formula; method; remark; energy relative to the free gas (dissociated) [eV]
single Cl2 molecule on freestanding graphene with a pore formed by removing two fused rings (ten carbons) and capping each of the 8 edge atoms with one H; HSE06-D3(BJ) on r²SCAN+rVV10 geometries; "r2SCAN+rVV10 missed its lab check on the few such cases measured; Cl comes free of the sheet; one such state, which may not be the lowest"; -0.93